DFT results

When solid B3S3Br3 (SMILES BrB1SB(Br)SB(Br)S1) (molecular crystal, sp. gr. P21/c, Z(primitive) = 4) is calculated with rev-vdW-DF2 (remark: this method missed its lab check on differences between like compounds), the change in zero-point vibrational energy (ZPVE) upon sublimation is -1.4 kJ/mol.

We ran rev-vdW-DF2 on solid Fe(C9H10BN6)2 (C9H10BN6 has SMILES c1cnn([BH-](n2cccn2)n2cccn2)c1) (molecular crystal, sp. gr. P42/ncm, Z(primitive) = 4) (remark: this method missed its lab check on differences between like compounds) and found that its change in zero-point vibrational energy (ZPVE) upon sublimation is -2.0 kJ/mol.

When solid Mn(C7H11)(PMe3)(CO)2 (C7H11 has SMILES C=C(C)[CH-]C(=C)C) (molecular crystal, space group Pnma, 4 formula units per primitive cell) is calculated with rev-vdW-DF2 (remark: this method missed its lab check on differences between like compounds), the change in zero-point vibrational energy (ZPVE) upon sublimation is -4.6 kJ/mol.